Computed values

[HSE06] PbMnO(BO3) [Pnma]: calculated smallest valence-to-conduction band separation at the same k-point = 2.61 eV
[HSE06] ordered ZnTe0.2Se0.8 [P3m1]: calculated smallest valence-to-conduction band separation at the same k-point = 1.46 eV
[HSE06] CdIn2GeN4 [I-42m]: calculated smallest valence-to-conduction band separation at the same k-point = 1.19 eV
[HSE06] α-lithium metaaluminate [R-3m]: calculated smallest valence-to-conduction band separation at the same k-point = 8.53 eV
[HSE06] zirconium oxide (ZrO2) [P42/nmc]: calculated smallest valence-to-conduction band separation at the same k-point = 5.80 eV; vs lab value: ZrO2 (tetragonal, P42/nmc): smallest direct gap 5.87 eV (film, nanostructure, 5 nm layers in Al2O3 nanolaminate, Al2O3 absorption subtracted, optical transmission and reflection)
[HSE06] Cs2Cd3Te4 [Ibam]: calculated smallest valence-to-conduction band separation at the same k-point = 2.49 eV, calculated electronic band gap Eg with SOC included = 2.24 eV; vs lab value: band gap 2.45 eV (direct), band gap 2.45 eV (single crystal, direct, undoped)
[HSE06+D3] Cd2OTe [I-42d]: calculated smallest valence-to-conduction band separation at the same k-point = 0.74 eV, calculated electronic band gap Eg with SOC included = 0.52 eV, density = 6.68 g/cm^3, ΔE vs. competing phases = 113 meV atom⁻¹
[HSE06] AgHg2InSe4 [Cm]: calculated smallest valence-to-conduction band separation at the same k-point = 0.20 eV